[LDA] Au5Ta, (10-10) film, ~13 Å thick ({11-20} of the parent hexagonal lattice): DOS within ~0.2 eV of EF = 0.591 states/eV per atom
[r2SCAN] AgSr2, (101) film, ca. 10 Å thick, outermost strontium exchanged for barium: DOS within ~0.2 eV of EF = 0.951 states/eV per atom
[LDA] Ni2RuW (I-4m2, #119): DOS within ~0.2 eV of EF = 0.898 states/eV per atom, average Fermi velocity = 2.768 10⁵ m/s
[N12] (11-20)-oriented AuSnU surface (P63/mmc, #194), slab thickness = 10.0 Å: DOS within ~0.2 eV of EF = 1.342 states/eV per atom, spin polarisation of the electronic states near the Fermi level = 62.36 %, highest spin moment of any atom = 2.960 μ_B
[HSE06] (11-20)-oriented Cu2Ga2ScY surface (P-3m1, #164), slab thickness = 8.5 Å: DOS within ~0.2 eV of EF = 0.394 states/eV per atom
[HISS] Ag5Au (P4/mmm, #123): DOS within ~0.2 eV of EF = 0.233 states/eV per atom
[PBEsol] AgMn2Pd6 (C2/m, #12) (remark: not the ground state): DOS within ~0.2 eV of EF = 0.657 states/eV per atom, spin polarisation of the electronic states near the Fermi level = 2.36 %, highest spin moment of any atom = 3.990 μ_B
[optB86b-vdW] CrIr5 (P-62m, #189): DOS within ~0.2 eV of EF = 0.819 states/eV per atom
[HSE12s] Al2CoNi2, (10-11) film, approximately 9 Å thick, indexed in the ordered unit cell, with Si on the outermost Al sites: DOS within ~0.2 eV of EF = 0.267 states/eV per atom, spin polarisation of the electronic states near the Fermi level = -12.04 %, highest spin moment of any atom = 1.844 μ_B
[PBEsol] (100)-oriented CPZr3 surface (Cmcm, #63), slab thickness = 5.2 Å: DOS within ~0.2 eV of EF = 0.797 states/eV per atom
[HISS] (010)-oriented Pd5V surface (Cmmm, #65), slab thickness = 22.8 Å: DOS within ~0.2 eV of EF = 0.384 states/eV per atom, spin polarisation of the electronic states near the Fermi level = 41.30 %, highest spin moment of any atom = 2.036 μ_B
[r²SCAN+SOC] Ba2N2F (C2/c), (010) surface, 4.1 Å film: DOS within ~0.2 eV of EF = 0.447 states/eV per atom
[SOGGA] (100)-oriented Ge2HfNi surface (P4/nmm, #129), slab thickness = 5.7 Å: DOS within ~0.2 eV of EF = 0.596 states/eV per atom
[HISS] Mn2AlSi (P4/mmm), (110) surface, 4.1 Å film: DOS within ~0.2 eV of EF = 0.264 states/eV per atom, spin polarisation of the electronic states near the Fermi level = -15.12 %, highest spin moment of any atom = 4.023 μ_B
[LDA] Al4IrRh, (010) film, approximately 7 Å thick, indexed in the ordered unit cell, with Ni on the outermost Al sites: DOS within ~0.2 eV of EF = 1.292 states/eV per atom, spin polarisation of the electronic states near the Fermi level = -22.08 %, highest spin moment of any atom = 0.241 μ_B
[LDA] Hf2IrSi2 (P4/mbm, #127): DOS within ~0.2 eV of EF = 0.420 states/eV per atom
[r2SCAN] (110)-oriented GaPdRhZn surface (P4mm, #99), slab thickness = 6.4 Å: DOS within ~0.2 eV of EF = 0.338 states/eV per atom
[HSE06] MgRh2Ni (I-4m2), (100) surface, 7.5 Å film: DOS within ~0.2 eV of EF = 0.608 states/eV per atom
[r2SCAN] Ni2CuAl (Pmmm): DOS within ~0.2 eV of EF = 0.335 states/eV per atom, average Fermi velocity = 5.862 10⁵ m/s
[PBEsol] AgCu8 (R-3): DOS within ~0.2 eV of EF = 0.301 states/eV per atom
[r²SCAN+rVV10] SbSe (C2/m), sheet, 1 layer: DOS within ~0.2 eV of EF = 0.016 states/eV per atom
[LDA] CrP2 (C2/m), (100) surface, 14.1 Å film: DOS within ~0.2 eV of EF = 0.429 states/eV per atom
[r²SCAN+D3(BJ)-ATM] (10-10)-oriented N2OTi6 surface (P-31m, #162), slab thickness = 8.9 Å: DOS within ~0.2 eV of EF = 0.698 states/eV per atom
[LDA] (100)-oriented Mo4Zr surface (I4/m, #87), slab thickness = 14.3 Å: DOS within ~0.2 eV of EF = 0.823 states/eV per atom